DFT results

orthorhombic ordered Hf₀.₅Zr₀.₅O₂ (Pmmn, No. 59), uniaxial [100] strain of +1% | PBE | atomic volume 11 Å³/atom